Within collision-limit rate theory on ωB97M-V//ωB97X-D3(BJ), the gas-phase ligand exchange TiHBr3 + BH3 → TiH2Br2 + BH2Br (remark: not checked against measurements; no saddle was found, and the real rate may be far lower; the pair may be trapped as a complex) is found to have an upper bound on log10(reaction probability per collision) at 100 °C (high-pressure limit) of -13.1, an upper bound on log10(reaction probability per collision) at 200 °C (high-pressure limit) of -10.0, an upper bound on log10(reaction probability per collision) at 300 °C (high-pressure limit) of -8.1 and an upper bound on log10(reaction probability per collision) at 400 °C (high-pressure limit) of -6.7.
the reaction of Al(OH)₂F with H₂O to form Al(OH)₃ and HF in the gas phase was studied in collision-limit rate theory on ωB97M-V//ωB97X-D3(BJ) (remark: this method missed its lab check on rates; no saddle was found, and the real rate may be far lower), where its upper bound on log10(reaction probability per collision) at 100 °C (high-pressure limit) equals -7.2, its upper bound on log10(reaction probability per collision) at 200 °C (high-pressure limit) equals -5.8, its upper bound on log10(reaction probability per collision) at 300 °C (high-pressure limit) equals -4.9 and its upper bound on log10(reaction probability per collision) at 400 °C (high-pressure limit) equals -4.3.
Within collision-limit rate theory on ωB97M-V//ωB97X-D3(BJ), the reaction of Zr(NH₂)₂Cl₂ with NH₃ to form Zr(NH₂)₃Cl and HCl in the gas phase (remark: this method missed its lab check on rates; no saddle was found, and the real rate may be far lower) is found to have an upper bound on log10(reaction probability per collision) at 100 °C (high-pressure limit) of -13.5, an upper bound on log10(reaction probability per collision) at 200 °C (high-pressure limit) of -10.7, an upper bound on log10(reaction probability per collision) at 300 °C (high-pressure limit) of -8.8 and an upper bound on log10(reaction probability per collision) at 400 °C (high-pressure limit) of -7.5.
vapor-phase SiF₂ insertion into a bond of Ta(CH₃)₃Cl₂ producing Ta(SiClF₂)(CH₃)₃Cl was studied in collision-limit rate theory on ωB97M-V//ωB97X-D3(BJ) (remark: this method missed its lab check on rates; no saddle was found, and the real rate may be far lower; may be far slower at low pressure), where its upper bound on log10(reaction probability per collision) at 300 °C (high-pressure limit) equals -0.1 and its upper bound on log10(reaction probability per collision) at 400 °C (high-pressure limit) equals -0.4.
the metathesis reaction WBr₅ + Al(CH₃)₂Cl → WBr₄Cl + Al(CH₃)₂Br in the gas phase was studied in collision-limit rate theory on ωB97M-V//ωB97X-D3(BJ) (remark: not checked against measurements; no saddle was found, and the real rate may be far lower; strong spin-orbit coupling is left out), where its upper bound on log10(reaction probability per collision) at 100 °C (high-pressure limit) equals -0.3, its upper bound on log10(reaction probability per collision) at 200 °C (high-pressure limit) equals -0.3, its upper bound on log10(reaction probability per collision) at 300 °C (high-pressure limit) equals -0.3 and its upper bound on log10(reaction probability per collision) at 400 °C (high-pressure limit) equals -0.3.
Within collision-limit rate theory on ωB97M-V//ωB97X-D3(BJ), the gas-phase ligand exchange ScHBr2 + SiH4 → ScH2Br + SiH3Br (remark: not checked against measurements; no saddle was found, and the real rate may be far lower) is found to have an upper bound on log10(reaction probability per collision) at 100 °C (high-pressure limit) of -18.9, an upper bound on log10(reaction probability per collision) at 200 °C (high-pressure limit) of -14.7, an upper bound on log10(reaction probability per collision) at 300 °C (high-pressure limit) of -12.0 and an upper bound on log10(reaction probability per collision) at 400 °C (high-pressure limit) of -10.1.